DFT-r2SCAN gives triclinic Pt4Ni7Ta (space group P-1) a field gradient Vzz (Ta) of -11.9 ×10²¹ V/m², a field gradient's asymmetry (Ta) of 0.94, a quadrupole coupling size (Ta) of 913 MHz and a highest NQR line (Ta) of 177 MHz.

r2SCAN+rVV10 predicts that MgMoO4 (space group C2/c) has an elastic constant (C44) of 35.7 GPa, an elastic constant (C55) of 71.9 GPa, an elastic constant (C66) of 37.4 GPa, an elastic constant (C15) of 4.1 GPa, an elastic constant (C25) of 3.4 GPa and an elastic constant (C35) of -4.4 GPa.

DFT-r2SCAN predicts that tin-119 Mössbauer spectra of monoclinic SnGaCa4 (space group C2/c) has an isomer shift against CaSnO3 or SnO2 (Sn) of 1.88 mm/s, a quadrupole splitting (Sn) of -1.15 mm/s, a field gradient Vzz (Sn) of 13.6 ×10²¹ V/m² and a field gradient's asymmetry (Sn) of 0.33.

r2SCAN+rVV10 gives rhombohedral TiTe2 (space group R-3m) a unscreened plasma energy of free electrons of 2.50 eV, a least unscreened plasma energy over polarisations of 0.67 eV, a lowest plasmon of 5.98 eV, a sunlight absorbed by an opaque piece of 59 %, a daylight through a 10 nm film of 52 % and a width of hyperbolic range of 0.12 eV.